DFT results

Compound; System; Functional; Remark; Initial-state Ga 1s binding-energy shift (relative to its element's mean in the defect-free film) [eV]; Initial-state Ga 1s binding-energy shift (relative to the same atom without the defect) [eV]
amorphous Ga-Zn oxide (Ga:Zn = 5:1); "Ga atom (bonded to 4 O; 2.73 Å from the defect) at interstitial H (charge -1; as a hydroxyl; nearest metals Ga at 2.4 Å, Zn at 2.5 Å, Zn at 2.5 Å, Ga at 2.6 Å and Ga at 2.7 Å)"; DFT (r2SCAN); "not checked against measurements; a learned potential made the glass; metals trap two of the electrons; includes a lasting rearrangement of the glass; without the cell's charged background, about 0.2 eV higher per unit of positive charge; with the core hole its sign may differ"; 0.18; 0.11
amorphous In-Ga oxide (In:Ga = 1:5); "Ga atom (bonded to 4 O; to 5 O without the defect; 3.97 Å from the defect) at an O vacancy (charge +2; the missing O was bonded to 3 Ga; nearest metals Ga at 2.1 Å, Ga at 2.4 Å, Ga at 3.0 Å, Ga at 3.1 Å and Ga at 3.6 Å)"; DFT (r2SCAN); "not checked against measurements; a learned potential made the glass; includes a lasting rearrangement of the glass; without the cell's charged background, about 0.2 eV higher per unit of positive charge; with the core hole its sign may differ"; 0.26; 0.37